- Pt(111)/m-HfO2(010)/Pt(111) MIM stack, Hf atom (bonded to 5 O at 1.99 to 2.22 Å, 1 H at 2.31 Å and 1 Pt at 3.00 Å; bonded to the added H; 3.0 Å into the monoclinic HfO2(010) from the electrode's outer plane) at H on O's site (1.7 Å into the monoclinic HfO2(010) from the electrode's outer plane) in a stack: PBEsol ΔSCF on r²SCAN geometries (remark: atoms' shifts narrowly missed their lab check; one small model of the interface; the oxide's binding energies are probably too high) Hf 4f chemical shift with respect to HfF4 vapour (solid's binding energy from the Fermi level, vapour's from the vacuum level) -8.93 eV
- amorphous HfO2 between TiN(001) electrodes, Hf atom (bonded to 6 O at 1.95 to 2.50 Å and 1 N at 2.31 Å; bonded to the added O; 2.4 Å into the amorphous HfO2 from the electrode's outer plane) at interstitial O (1.9 Å into the amorphous HfO2 from the electrode's outer plane) in a stack: r²SCAN ΔSCF (remark: atoms' shifts narrowly missed their lab check; one small model of the interface; the stack has a lower, rebuilt form; includes a wider rearrangement of the stack; atoms move off their sites; a final state screened by an electron from the metal, up to 1 eV under the poorly screened one; the oxide's binding energies are probably too high) Hf 4f chemical shift with respect to HfF4 vapour (solid's binding energy from the Fermi level, vapour's from the vacuum level) -8.32 eV
- monoclinic HfO2(010) between Mo(110) electrodes with 5.6 more O per nm², Hf atom (bonded to 5 O at 1.99 to 2.41 Å and 1 Mo at 3.44 Å; 2.0 Å from the defect's centre; 2.6 Å into the monoclinic HfO2(010) from the electrode's outer plane) at an O vacancy (1.7 Å into the monoclinic HfO2(010) from the electrode's outer plane) in a stack: LAK ΔSCF on r²SCAN geometries (remark: atoms' shifts narrowly missed their lab check; one small model of the interface; a final state screened by an electron from the metal, up to 1 eV under the poorly screened one; the oxide's binding energies are probably too high) Hf 4f chemical shift with respect to HfF4 vapour (solid's binding energy from the Fermi level, vapour's from the vacuum level) -9.12 eV
- orthorhombic Hf0.5Zr0.5O2 capacitor with TiN(111) electrodes, Hf atom (bonded to 1 H at 2.00 Å and 6 O at 2.06 to 2.48 Å; bonded to the added H; 2.7 Å into the orthorhombic Hf0.5Zr0.5O2 from the electrode's outer plane that the polarization points away from) at interstitial H (1.8 Å into the orthorhombic Hf0.5Zr0.5O2 from the electrode's outer plane that the polarization points away from) in a stack: LAK ΔSCF on r²SCAN geometries (remark: atoms' shifts narrowly missed their lab check; one small model of the interface; the stack's own moments are left out; a final state screened by an electron from the metal, up to 1 eV under the poorly screened one; the oxide's binding energies are probably too high) Hf 4f chemical shift with respect to HfF4 vapour (solid's binding energy from the Fermi level, vapour's from the vacuum level) -8.72 eV